Computed values

PBEsol gives CoPdNi2 in R3m (+2.4% biaxial strain in the (0001) plane) a magnetic moment of 0.87 μB/atom.
r2SCAN gives Li2Ge2AsP in Pm a density of 3.739 g/cm³, a mean distance to the nearest neighbour of 2.532 Å, a mean distance from P to its 6 nearest neighbours of 2.581 Å and a mean distance from As to its 6 nearest neighbours of 2.631 Å.
HSE06+D3(BJ) gives Hf3S5Se in R3 a volume of 21.7 Å³/atom.
r2SCAN predicts that TaLi2NaO4 in C2/m (remark: doubtful: two programs disagree under PBEsol) has a lattice constant a of 10.53 Å and a mean distance from Li to its 6 nearest neighbours of 2.208 Å.
HSE06 predicts that NbRb2SeBr4Cl in I4mm has a calculated band gap of 2.18 eV.
PBEsol predicts that MnSnAl in P42/mmc has a volume of 17.6 Å³/atom.
HSE12s predicts that MoNb2Sc in Immm has a density of states within about 0.2 eV of the Fermi level of 1.061 states/eV per atom and a mean Fermi velocity of 3.795 10⁵ m/s.
PBEsol predicts that CuZrHf2N in P4/mmm (in the Hf2ZrAgN lattice) has a resistivity times mean free path, ρλ (along c) of 13.51 10⁻¹⁶ Ω m².